Compound, System, Theory, Remark, log10 of the uptake rate on TiN(100) over that on SiO₂ at 150 °C, log10 of the uptake rate on TiN(100) over that on SiO₂ at 250 °C
bare (100) face of TiN vs. amorphous SiO₂ with 4.1 OH per nm², "initial uptake of tricarbonyl(1,3-cyclohexadiene)ruthenium after the inhibitor bis(dimethylamino)dimethylsilane (100 Pa; a full layer wherever it stays), at 10 Pa precursor", transition-state theory on r2SCAN+rVV10 (no better than guessing on published processes), "this method missed its lab check on sticking probabilities; first steps on ideal surfaces, not a film's selectivity; one patch of a glass that a learned potential made; the slab has a lower form; this approach missed its lab check on selectivity; uptake on SiO2 may be too high; uptake on TiN(100) is rough", -4.5, -4.1